{"formula": "silicon (100) surface, initially bare with p(2×2) buckled dimers, after adsorption of 5.1 × 10¹⁴ HCl molecules/cm²", "case": "removal of one surface atom as SiCl2(g), 1.18 nm² slab cell", "xc": "rev-vdW-DF2//r²SCAN+rVV10", "remark": "not checked against measurements; a rebuilt layer, which a real surface needn't reach; an upper bound", "lowest removal energy found among the sites, with any ligands supplied by the surface [eV]": 3.05}
{"formula": "gaseous MoH2F2⁻", "case": "anion of: difluorodihydridomolybdenum", "xc": "ωB97M-V//ωB97X-D3(BJ)", "remark": "a ground state's spin is unsure", "ground-state 2S + 1 value": 4}
{"formula": "C2H4 adsorbed on β-Si3N4(0001) with 6.0 NH2 and 6.0 NH per nm²", "case": "coverage 0.67 per nm², intact", "xc": "rev-vdW-DF2//r²SCAN+rVV10", "remark": "not checked against measurements", "E_ads (negative for stable adsorption) [eV]": -0.19}
{"formula": "gas-phase dissociation n-C3F7⁻ → CF3CF2CF⁻ + F", "case": "parent molecule: heptafluoropropyl radical", "xc": "ωB97M-V//ωB97X-D3(BJ)", "remark": "not checked against measurements", "energy of dissociation at 0 K [eV]": 4.76}
{"formula": "dehydrated amorphous SiO2 surface exposing strained silicon atoms and bearing 1.4 free OH groups per square nanometer", "case": "Cl atom (in BCl2; bonded to B; one of 2 alike) of reacted BCl3 (split into BCl2 (on O) and Cl (on Si)), adsorbate coverage of 0.69 per nm²", "xc": "HSE06 ΔSCF on r²SCAN+rVV10 geometries", "remark": "its lab check passed, but had no case like this; one small patch, and a learned potential made the glass; the surface is metastable, as it has a lower form; other products may be lower", "Cl 2p3/2 XPS binding energy referred to the vacuum level of the surface before adsorption and calibrated to a single measured peak [eV]": 206.06}
{"formula": "bulk crystalline ZnF2", "sg": "P42/mnm", "case": "etch reaction ZnF2(s) + 2 HNMe2(g) → Zn(NMe2)2(g) + 2 HF(g)", "xc": "r²SCAN+rVV10", "overall energy of reaction per atom etched [eV]": 4.09}
{"formula": "single W adatom on 1 ML pseudomorphic Au/Ru(0001)", "xc": "DFT (PBEsol)", "remark": "the same calculation in r2SCAN+rVV10 missed its lab check on metal adatoms; the adatom is metastable, as it's lower once it enters or rearranges the surface; functionals disagree on its spin; the added element's arrangement is assumed", "E_ad, free-atom reference (negative for exothermic adsorption) [eV]": -3.059}
{"formula": "ZrB2", "sg": "P6/mmm", "experimental value": "formation enthalpy -324 kJ/mol (298 K)", "xc": "PBEsol on rescaled r²SCAN geometries", "E_f [eV/atom]": -1.08}
{"formula": "metathesis reaction SiBr4 + BH3 → SiHBr3 + BH2Br in the gas phase", "xc": "PBE0-D3(BJ)//ωB97X-D3(BJ)", "remark": "not checked against measurements", "activation enthalpy at 298 K relative to the separated reactants on the singlet surface [kJ mol⁻¹]": 32.9}
{"formula": "non-crystalline HfO2 layer over a non-crystalline InGaZnO4 underlayer", "case": "O atom (bonded to 3 Ga at 1.88 to 2.00 Å; 2.9 Å from the defect's centre; 4.8 Å into the amorphous InGaZnO4 from the interface) at an O vacancy (charge 0; 6.5 Å into the amorphous InGaZnO4 from the interface) in a stack", "xc": "HSE06 ΔSCF", "remark": "atoms' shifts narrowly missed their lab check; one small model of the interface", "ΔBE(O 1s) vs. the interior mean of defect-free amorphous InGaZnO4 [eV]": 0.72}
{"formula": "B1 TiN (001)–FCC Cu (111) contact", "case": "bottom-to-top order, 3:5 surface-cell match, maximum strain 1.7%, 14° twist between close-packed rows of successive crystals", "xc": "LAK + Landauer transport", "remark": "the same calculation in r2SCAN missed its lab check on sharp joins of pure metals; an idealized interface", "RA [fΩ m²]": 1.51, "average interface reflection coefficient for electrons coming from the TiN below [%]": 63.0, "R̄ (incident from top Cu) [%]": 62.8, "ballistic Landauer conductance per unit area [×10¹⁵ S/m²]": 0.4163}
{"formula": "bare TiN(100)", "case": "reaction HfCl4 → HfCl4* (between the inhibitors) at a full inhibitor layer of ethanol (bound by EtOH → C2H5O* + ½ H2; 6.7 per nm²), less one molecule per cell,, 1.78 nm² cell, gas at 10 Pa", "xc": "transition-state theory on optB88-vdW//r²SCAN+rVV10", "remark": "not checked against measurements; from a constrained structure, not a true saddle; the product can fall back, so it assumes a further step that takes 1 s; the top may be a constrained point on the way into the layer; with estimated vibrations", "base-10 logarithm of the per-site net rate in s⁻¹ at 150 °C, assuming no competing reactions": 3.2, "base-10 logarithm of the per-site net rate in s⁻¹ at 250 °C, assuming no competing reactions": 1.4, "base-10 logarithm of the per-site net rate in s⁻¹ at 350 °C, assuming no competing reactions": -0.9}